We ran transition-state theory on ωB97M-V//r²SCAN+rVV10 on the reaction O-AlMe2* + H2O → O-AlMe(OH)* + CH4 (co-reactant's ligand exchange; following O-H* + AlMe3 → O-AlMe2* + CH4; the grafted Al is bonded to one O and one OH of the surface) on amorphous InGaZnO$_4$ with 6.9 OH/nm² (1.16 nm² cell) (remark: r2SCAN+rVV10 missed its lab check on barriers; one patch of a glass that a learned potential made; other bonds change too; the barrier may be largely the molecule's release from another site) and found that its log10 of the surface reaction rate constant in s⁻¹, starting from the adsorbed state, at 300 °C is 4.6 and its log10 of the surface reaction rate constant in s⁻¹, starting from the adsorbed state, at 400 °C is 5.8.